Mo3B2 (P4/mbm, #127), (110) top surface, current along [001], single crystal with fully diffuse surfaces / r2SCAN + a Boltzmann size-effect model (remark: not checked against measurements; its bulk resistivity comes from a calculation that missed its lab check) / thin-film resistivity at 295 K and 5 nm thickness 39.0 μΩ-cm / thin-film resistivity at 295 K and 10 nm thickness 33.2 μΩ-cm / thin-film resistivity at 295 K and 20 nm thickness 30.1 μΩ-cm
S-phase Al2CuMg, (011) top surface, current along [100], single crystal with fully diffuse surfaces / r2SCAN + a Boltzmann size-effect model (remark: not checked against measurements; its bulk resistivity comes from a calculation that missed its lab check) / thin-film resistivity at 295 K and 5 nm thickness 18.1 μΩ-cm / thin-film resistivity at 295 K and 10 nm thickness 12.1 μΩ-cm / thin-film resistivity at 295 K and 20 nm thickness 8.75 μΩ-cm
fluorite-type PtIn2, (110) top surface, current along [1-10], single crystal with fully diffuse surfaces / r2SCAN + a Boltzmann size-effect model (remark: not checked against measurements; its bulk resistivity comes from a calculation that missed its lab check) / thin-film resistivity at 295 K and 5 nm thickness 11.2 μΩ-cm / thin-film resistivity at 295 K and 10 nm thickness 8.75 μΩ-cm / thin-film resistivity at 295 K and 20 nm thickness 7.26 μΩ-cm
rock salt titanium(IV) carbide (Fm-3m, #225), (001) top surface, current along [110], single crystal with fully diffuse surfaces / r2SCAN + a Boltzmann size-effect model (remark: not checked against measurements; its bulk resistivity comes from a calculation that missed its lab check) / thin-film resistivity at 295 K and 5 nm thickness 26.2 μΩ-cm / thin-film resistivity at 295 K and 10 nm thickness 19.9 μΩ-cm / thin-film resistivity at 295 K and 20 nm thickness 16.0 μΩ-cm
LiRhGa2 (Fm-3m), (111) top surface, current along [10-1], single crystal with fully diffuse surfaces / r2SCAN + a Boltzmann size-effect model (remark: not checked against measurements; its bulk resistivity comes from a calculation that missed its lab check) / thin-film resistivity at 295 K and 5 nm thickness 24.7 μΩ-cm / thin-film resistivity at 295 K and 10 nm thickness 20.3 μΩ-cm / thin-film resistivity at 295 K and 20 nm thickness 18.3 μΩ-cm
MgNiGe (Pnma, #62), (101) top surface, current along [010], single crystal with fully diffuse surfaces / r2SCAN + a Boltzmann size-effect model (remark: not checked against measurements; its bulk resistivity comes from a calculation that missed its lab check) / thin-film resistivity at 295 K and 5 nm thickness 21.6 μΩ-cm / thin-film resistivity at 295 K and 10 nm thickness 17.2 μΩ-cm / thin-film resistivity at 295 K and 20 nm thickness 14.8 μΩ-cm
CaPt5 (P6/mmm), averaged over orientations, single crystal with fully diffuse surfaces / PBEsol + a Boltzmann size-effect model (remark: not checked against measurements; its bulk resistivity comes from a calculation that missed its lab check) / thin-film resistivity at 295 K and 5 nm thickness 29.5 μΩ-cm / thin-film resistivity at 295 K and 10 nm thickness 23.3 μΩ-cm / thin-film resistivity at 295 K and 20 nm thickness 20.1 μΩ-cm / thin-film resistivity at 295 K and 50 nm thickness 18.2 μΩ-cm
L21 Cu2ZrAl, (110) top surface, current along [1-10], single crystal with fully diffuse surfaces / r2SCAN + a Boltzmann size-effect model (remark: not checked against measurements; its bulk resistivity comes from a calculation that missed its lab check) / thin-film resistivity at 295 K and 5 nm thickness 31.0 μΩ-cm / thin-film resistivity at 295 K and 10 nm thickness 23.7 μΩ-cm / thin-film resistivity at 295 K and 20 nm thickness 20.1 μΩ-cm
orthorhombic rhodium monosilicide, (001) top surface, current in that plane and perpendicular to [010], single crystal with fully diffuse surfaces / r2SCAN + a Boltzmann size-effect model (remark: not checked against measurements; its bulk resistivity comes from a calculation that missed its lab check) / thin-film resistivity at 295 K and 5 nm thickness 379 μΩ-cm / thin-film resistivity at 295 K and 10 nm thickness 308 μΩ-cm / thin-film resistivity at 295 K and 20 nm thickness 274 μΩ-cm
CaC2-type yttrium dicarbide, (001) top surface, current along [100], single crystal with fully diffuse surfaces / r2SCAN + a Boltzmann size-effect model (remark: not checked against measurements; its bulk resistivity comes from a calculation that missed its lab check) / thin-film resistivity at 295 K and 5 nm thickness 30.4 μΩ-cm / thin-film resistivity at 295 K and 10 nm thickness 24.0 μΩ-cm / thin-film resistivity at 295 K and 20 nm thickness 20.6 μΩ-cm
LiPtGa2 (Fm-3m, #225), (111) top surface, current in that plane and perpendicular to [10-1], single crystal with fully diffuse surfaces / r2SCAN + a Boltzmann size-effect model (remark: not checked against measurements; its bulk resistivity comes from a calculation that missed its lab check) / thin-film resistivity at 295 K and 5 nm thickness 22.6 μΩ-cm / thin-film resistivity at 295 K and 10 nm thickness 16.4 μΩ-cm / thin-film resistivity at 295 K and 20 nm thickness 13.3 μΩ-cm
Pt7Cu (Fm-3m), (001) top surface, current along [110], single crystal with fully diffuse surfaces / r2SCAN + a Boltzmann size-effect model (remark: not checked against measurements; its bulk resistivity comes from a calculation that missed its lab check) / thin-film resistivity at 295 K and 5 nm thickness 15.2 μΩ-cm / thin-film resistivity at 295 K and 10 nm thickness 12.7 μΩ-cm / thin-film resistivity at 295 K and 20 nm thickness 11.2 μΩ-cm